Crystal & Symmetry & Functional & Remark & Magnetic moment per atom [Bohr magnetons per atom] \\
\hline
Ag5BiO4 & P21/c & HSE & - & 0.00 \\
rhombohedral La2SI2 & R-3m, No. 166 & r2SCAN+rVV10 & - & 0.00 \\
orthorhombic NaIrGe & Pnma, No. 62 & r²SCAN & - & 0.00 \\
orthorhombic Er2Os & Pnma, No. 62 & r²SCAN & 4f moments left out & 0.00 \\
Ag8MnGa7O16 & C2/m & r²SCAN & the magnetic order is undecided & 0.12 \\
trigonal CuRu2O6 & P321, No. 150 & r²SCAN & the magnetic order is undecided & 0.12 \\
rhombohedral VTeSe & R3m, No. 160 & r2SCAN+rVV10 & the magnetic order is undecided & 0.33 \\
K3Nb2S11 & C2/c & r2SCAN+rVV10 & - & 0.00 \\
tetragonal Ni3Cu4Zn & P4/mmm, No. 123 & r²SCAN & - & 0.00 \\
cubic K6OTe2 & Fm-3m, No. 225 & r2SCAN+rVV10 & - & 0.00 \\
hexagonal HfZn3 & P6_3/mmc, No. 194 & r²SCAN & - & 0.00 \\
monoclinic Zr8Ge7RuO32 & C2, No. 5 & r²SCAN & - & 0.00 \\
WGa15Ge4Sb8Te4 & Cm & r2SCAN+rVV10 & - & 0.00 \\
Ca2Ge & Pnma & r²SCAN & - & 0.00 \\
monoclinic SnGeTe3 & P2_1/c, No. 14 & r²SCAN & - & 0.00 \\
trigonal Pd2CuGa6 & P-3m1, No. 164 & r²SCAN & - & 0.00 \\